DFT results

Calculations on triclinic Bi₈S₉O₃ (P1) with BLYP+D3(BJ) (remark: doubtful: it includes the strain energy of another functional's geometry) yield a formation enthalpy of -0.67 eV per atom.